{"compound": "α-cristobalite SiO2(101) surface with 4.9 single silanol groups per nm²", "system": "C atom (in C2H5Cl2HfO2; bonded to 2 H, O and C; one of 2 alike) of the adsorbed product of the step O-HfCl3* + glycol → O-HfCl2(OCH2CH2OH)* + HCl (earlier: HfCl4 binds at O-H and loses Cl as HCl), adsorption density 0.61 nm⁻²", "method": "HSE06 ΔSCF on r2SCAN+rVV10 geometries", "remark": "not checked against measurements; the product may have lower forms", "core-level C 1s binding-energy shift (relative to C bonded to 2 H, O and C in gaseous glycol, a mean over 2 such atoms) [eV]": 0.16}
{"compound": "clean (-111) face of ZrO2 in the monoclinic phase", "system": "C atom (bonded to 3 H and N; C-N 1.45 Å; one of 7 alike) of intact adsorbed Zr(NMe2)4, adsorption density 0.75 nm⁻²", "method": "HSE06 ΔSCF on r2SCAN+rVV10 geometries", "remark": "not checked against measurements; at best metastable, as a reacted form is lower", "C 1s core-level shift (CLS) vs. gas-phase Zr(NMe2)4 C bonded to 3 H and N, mean of 8 alike atoms [eV]": -0.46}
{"compound": "Ru(0001), with a quarter layer of O in hcp hollows (2×2)", "system": "C atom (in C2H6N; bonded to 3 H and N; C-N 1.47 Å) of the adsorbed product of the step Hf(NMe2)4 → Hf(NMe2)3* + NMe2*, coverage 0.99 per nm²", "method": "RPBE ΔSCF on r2SCAN+rVV10 geometries", "remark": "not checked against measurements; the product may have lower forms", "core-level C 1s binding-energy shift (relative to C bonded to 3 H and N in gaseous Hf(NMe2)4, a mean over 8 such atoms, after adding the adsorbate-free surface's work function) [eV]": -0.58}
{"compound": "clean GaN(10-10) slab", "system": "C atom (in C2H5Al; bonded to 3 H and C) of reacted AlEt3 (split into C2H5Al (on Ga and N) and 2 × C2H5 (on Ga)), adsorption density 1.01 nm⁻²", "method": "r2SCAN ΔSCF on r2SCAN+rVV10 geometries", "remark": "not checked against measurements; other products may be lower", "ΔE_B(C 1s) relative to C bound to 3 H and C in the free Al(C2H5)3 molecule [eV]": -0.20, "ΔE_IS(C 1s) vs. C bonded to 3 H and C in gaseous AlEt3 [eV]": 1.29, "carbon 1s shift, final-state (screening) part, relative to C bonded to 3 H and C in gaseous triethylaluminum [eV]": -1.49}
{"compound": "4H-SiC", "system": "Al on the Si site next to P on the Si site (Al_Si–P_Si), 4H polytype, charge 0, on the Si site with 4 C at 1.88 to 1.89 Å, atom: C with 1 P at 1.77 Å, 2 Si at 1.88 to 1.89 Å and 1 Al at 2.01 Å, 1.8 Å from the defect", "method": "HSE06 ΔSCF on r2SCAN geometries", "remark": "such values missed their lab check", "C 1s XPS chemical shift vs. the equivalent site in the defect-free crystal [eV]": 0.14, "C 1s BE shift referenced to the mean over C sites in the pristine host [eV]": 0.12}
{"compound": "bare Ge(100) p(2×2) surface with tilted dimers", "system": "C atom (bonded to H, 2 C and Mg; C-C 1.37 to 1.45 Å, C-Mg 2.52 Å; one of 2 alike) of intact adsorbed MgCp2, adsorption density 0.78 nm⁻²", "method": "HSE06 ΔSCF on r2SCAN+rVV10 geometries", "remark": "not checked against measurements; partly dissociated, with a bond stretched by over 18%; less sure, as electrons probably drifted into a level that the hole pulls down", "C 1s binding energy shift relative to C bonded to H, 2 C and Mg in gas-phase MgCp2 [eV]": -0.79}
{"compound": "clean (111) surface of iridium", "system": "C atom (bonded to H and 2 C, and to Ir of the surface; C-C 1.48 to 1.51 Å, C-surface Ir 2.10 Å; one of 2 alike) of intact adsorbed (1,3-cyclohexadiene)(methylcyclopentadienyl)iridium, adsorption density 0.98 nm⁻²", "method": "PBEsol ΔSCF on r2SCAN+rVV10 geometries", "remark": "not checked against measurements; partly dissociated, with a bond stretched by over 18%", "core-level C 1s binding-energy shift (relative to C bonded to H, 2 C and Ir in gaseous Ir(MeCp)(chd), C-C 1.42 to 1.43 Å, C-Ir 2.27 Å, after adding the adsorbate-free surface's work function) [eV]": -0.79}
{"compound": "C", "space_group": "Fd-3m, No. 227", "system": "substitutional As atom next to a substitutional Mg atom (As_C–Mg_C), charge -1, atom: C with 3 C at 1.47 to 1.52 Å and 1 Mg at 1.82 Å, 1.8 Å from the defect", "method": "PBEsol ΔSCF on r2SCAN geometries", "remark": "such values missed their lab check; one k-point can split like atoms by about 0.3 eV", "C 1s XPS chemical shift relative to the defect-free host [eV]": -3.62}
{"compound": "am-InGaZnO4 with a surface OH concentration of 6.9 per nm²", "system": "C atom (in C4H11O3Si; bonded to 2 H, O and C; one of 2 alike) of the adsorbed product of the step O-Si(OEt)3* + H2O → O-Si(OH)(OEt)2* + EtOH (earlier: Si(OEt)4 binds at O-H and loses OEt as EtOH), adsorption density 0.86 nm⁻²", "method": "HSE06 ΔSCF on r2SCAN+rVV10 geometries", "remark": "not checked against measurements; one small patch, and a learned potential made the glass; the surface is metastable, as it has a lower form; the product may have lower forms", "C 1s binding energy shift relative to gas-phase Si(OC2H5)4 (C bonded to 2 H, O and C) [eV]": -1.08}
{"compound": "bare RuAl(110)", "system": "C atom (in C14H17Ru; bonded to H, 2 C and Ru; one of 4 alike) of reacted Ru(EtCp)2 (split into C14H17Ru (on Al and Ru) and H (on Ru)), coverage 1.00 per nm²", "method": "PBEsol ΔSCF on r2SCAN+rVV10 geometries", "remark": "not checked against measurements; other products may be lower", "core-level C 1s binding-energy shift (relative to C bonded to H, 2 C and Ru in gaseous Ru(EtCp)2, a weighted mean over 8 such atoms, after adding the adsorbate-free surface's work function) [eV]": -0.90}
{"compound": "clean β-Ga2O3(010) surface", "system": "C atom (in C2H5; bonded to 2 H and C, and to Ga of the surface) of reacted GaEt3 (split into C4H10Ga (on O) and C2H5 (on Ga)), adsorption density 0.73 nm⁻²", "method": "PBEsol ΔSCF on r2SCAN+rVV10 geometries", "remark": "not checked against measurements; the surface is metastable, as it has a lower form; other products may be lower", "C 1s binding energy shift referenced to C bonded to 2 H, C and Ga in gaseous triethylgallium [eV]": -0.11}
{"compound": "clean β-Si3N4(0001) surface", "system": "C atom (bonded to 3 H and Si; one of 3 alike) of intact adsorbed SiMe3(NMe2), adsorption density 0.67 nm⁻²", "method": "HSE06 ΔSCF on r2SCAN+rVV10 geometries", "remark": "not checked against measurements; the surface is metastable, as it has a lower form; at best metastable, as a reacted form is lower", "C 1s binding energy shift vs. C bound to 3 H and Si in gas-phase DMATMS [eV]": 0.46}
{"compound": "bare Pd(111)", "system": "C atom (in C6H14NSi; bonded to 3 H and C; one of 4 alike) of reacted SiH3(NiPr2) (split into C6H14NSi (on Pd) and 3 × H (on Pd)), coverage 0.95 per nm²", "method": "RPBE ΔSCF on r2SCAN+rVV10 geometries", "remark": "not checked against measurements; other products may be lower; the hole is probably overscreened in this small cell", "vacuum-referenced C 1s binding-energy shift (work function of the adsorbate-free surface added) vs. gas-phase SiH3(NiPr2) (C bonded to 3 H and C) [eV]": -0.60}
{"compound": "clean In0.5Ga0.5As(110) slab", "system": "C atom (bonded to 3 H and C) of intact adsorbed EtSH, adsorption density 0.69 nm⁻²", "method": "r2SCAN ΔSCF on r2SCAN+rVV10 geometries", "remark": "not checked against measurements; the alloy is an ordered stand-in", "C 1s ΔBE vs. C bonded to 3 H and C in EtSH gas [eV]": -0.69, "initial-state part of the C 1s shift (relative to C bonded to 3 H and C in gaseous EtSH) [eV]": 0.76, "final-state (screening) part of the C 1s shift (relative to C bonded to 3 H and C in gaseous EtSH) [eV]": -1.45}
{"compound": "clean (111) surface of rhodium", "system": "C atom (bonded to H, 2 C and Co, and to Rh of the surface) of intact adsorbed CoCp2, adsorption density 1.01 nm⁻²", "method": "r2SCAN ΔSCF on r2SCAN+rVV10 geometries", "remark": "not checked against measurements; partly dissociated, with a bond stretched by over 18%; includes a rearrangement of the slab", "work-function-corrected C 1s binding energy shift vs. C with 4 bonded H neighbours in CH4 vapour (Φ of the adsorbate-free surface added) [eV]": -1.34, "carbon 1s chemical shift (initial-state part, relative to carbon bonded to 4 H in CH4 vapour, after adding the work function of the surface without adsorbates) [eV]": 2.89, "final-state (FS) term of the C 1s CLS (ref. C bound to 4 H in CH4 gas, adsorbate-free surface WF added) [eV]": -4.23}
{"compound": "fluorine-terminated m-HfO2(001) with a bridging F density of 7.6 nm⁻²", "system": "C atom (bonded to 3 H and N; one of 8 alike) of intact adsorbed Hf(NMe2)4, adsorption density 0.95 nm⁻²", "method": "r2SCAN ΔSCF on r2SCAN+rVV10 geometries", "remark": "not checked against measurements; one of several forms of this termination; the surface is metastable, as it has a lower form", "carbon 1s core-electron binding-energy shift relative to C bonded to 3 H and N in gaseous Hf(NMe2)4, averaged over 8 such atoms [eV]": -0.12, "initial state contribution to the C 1s XPS shift relative to C bonded to 3 H and N in Hf(NMe2)4 vapour, mean of 8 such atoms [eV]": 0.96, "screening contribution to the C 1s CLS relative to gas-phase TDMAHf (C bonded to 3 H and N, averaged over 8 such atoms) [eV]": -1.08}
{"compound": "clean AlN(10-10) slab", "system": "C atom (in C6H14N; bonded to H, N and 2 C; one of 2 alike) of the adsorbed product of the step SiH3(NiPr2) → SiH3* + NiPr2*, adsorption density 1.08 nm⁻²", "method": "PBEsol ΔSCF on r2SCAN+rVV10 geometries", "remark": "not checked against measurements; the product may have lower forms", "core-level C 1s binding-energy shift (relative to C bonded to H, N and 2 C in gaseous SiH3(NiPr2)) [eV]": -0.72}
{"compound": "Si(100)-(2×1), with one F on each dimer atom", "system": "C atom (in C5H2F6O2; bonded to O and 2 C) of reacted hexafluoroacetylacetone (enol) (inserted into a surface Si-Si bond), coverage 0.85 per nm²", "method": "PBEsol ΔSCF on r2SCAN+rVV10 geometries", "remark": "not checked against measurements; other products may be lower", "C 1s core-level shift (CLS) with respect to the C atom of the free Hhfac molecule that is bonded to O and 2 C and lies 1.23, 1.43 and 1.54 Å from its heavy neighbours [eV]": -1.91}
{"compound": "fluorinated ZnO(10-10) surface of wurtzite, 11.9 F per nm²", "system": "C atom (bonded to 3 H and C; one of 2 alike) of intact adsorbed acetylacetone (enol), adsorption density 0.75 nm⁻²", "method": "r2SCAN ΔSCF on r2SCAN+rVV10 geometries", "remark": "not checked against measurements; the surface is metastable, as it has a lower form; at best metastable, as a reacted form is lower; a bond of the surface opens", "core-level C 1s binding-energy shift relative to C bonded to 3 H and C in gaseous Hacac, a mean over 2 such atoms [eV]": 0.45, "initial-state part of the C 1s shift (relative to C bonded to 3 H and C in gaseous Hacac, a mean over 2 such atoms) [eV]": 1.51, "final-state (screening) part of the C 1s shift (relative to C bonded to 3 H and C in gaseous Hacac, a mean over 2 such atoms) [eV]": -1.06}
{"compound": "SiO2 on the polar faces of 4H-SiC", "system": "C atom (bonded to 4 Si at 1.87 to 1.88 Å; 3.2 Å from the defect's centre; 3.8 Å into the 4H-SiC from the interface at the Si face (0001) of 4H-SiC) at a C vacancy (charge 0; 6.4 Å into the 4H-SiC from the interface at the Si face (0001) of 4H-SiC) in a stack", "method": "PBEsol ΔSCF on HSE06 geometries", "remark": "atoms' shifts narrowly missed their lab check; one small model of the interface", "C 1s BE shift (reference: mean peak position inside defect-free 4H-SiC) [eV]": -0.10, "initial-state component of the C 1s binding-energy shift, referenced to the average peak position inside pristine 4H-SiC [eV]": -0.04, "screening contribution to the C 1s binding-energy shift, referenced to the average peak position inside the 4H-SiC without the defect [eV]": -0.06}
{"compound": "clean (0001) surface of cobalt", "system": "C atom (in CO; bonded to O, and to Co of the surface; one of 2 alike) of the adsorbed product of the step Co(C5H5)(CO)* → Co(C5H5)* + CO* (earlier: CoCp(CO)2 dissociates at its bond to CO), adsorption density 1.19 nm⁻²", "method": "RPBE ΔSCF on r2SCAN+rVV10 geometries", "remark": "not checked against measurements; the product may have lower forms", "C 1s binding energy shift vs. C bound to O and Co in gaseous CpCo(CO)2 (adsorbate-free surface's work function added) [eV]": -2.15}
{"compound": "clean MgO(100) slab", "system": "C atom (bonded to O and Co; one of 2 alike) of intact adsorbed CoCp(CO)2, adsorption density 0.71 nm⁻²", "method": "HSE06 ΔSCF on r2SCAN+rVV10 geometries", "remark": "not checked against measurements; less sure, as electrons probably drifted into a level that the hole pulls down", "core-level C 1s binding-energy shift (relative to C bonded to O and Co in gaseous CoCp(CO)2) [eV]": -0.33}
{"compound": "hydroxylated (0001) surface of α-Al2O3 with a bridging OH density of 15.3 nm⁻²", "system": "C atom (in a molecule with no bond to the surface; bonded to 4 C; C-C 1.51 to 1.54 Å) of intact adsorbed 2,2,6,6-tetramethyl-3,5-heptanedione (enol), adsorption density 0.73 nm⁻²", "method": "r2SCAN ΔSCF on r2SCAN+rVV10 geometries", "remark": "not checked against measurements", "core-level C 1s binding-energy shift (relative to C bonded to 4 C in gaseous Hthd, 1.51, 1.53, 1.54 and 1.54 Å from its heavy neighbours) [eV]": -0.30, "initial-state part of the C 1s shift (relative to C bonded to 4 C in gaseous Hthd, 1.51, 1.53, 1.54 and 1.54 Å from its heavy neighbours) [eV]": 0.36, "final-state (screening) part of the C 1s shift (relative to C bonded to 4 C in gaseous Hthd, 1.51, 1.53, 1.54 and 1.54 Å from its heavy neighbours) [eV]": -0.66}
{"compound": "hydroxylated hexagonal La2O3(0001), with 10.0 OH per nm²", "system": "C atom (in C7H11NZr; bonded to H, 2 C and Zr; one of 5 alike) of the adsorbed product of the step O-H* + O-Zr(C5H5)(NMe2)2* → (O)2Zr(C5H5)(NMe2)* + HNMe2 (earlier: ZrCp(NMe2)3 binds at O-H and loses NMe2 as HNMe2), coverage 0.83 per nm²", "method": "r2SCAN ΔSCF on r2SCAN+rVV10 geometries", "remark": "not checked against measurements; one of several forms of this termination; the surface is metastable, as it has a lower form; the product may have lower forms; a little less sure, as it converged slowly", "C 1s core-level shift (CLS) vs. C bonded to H, 2 C and Zr in gas-phase ZrCp(NMe2)3 [eV]": -1.66, "final-state (screening) part of the C 1s shift (relative to C bonded to H, 2 C and Zr in gaseous ZrCp(NMe2)3) [eV]": -0.73}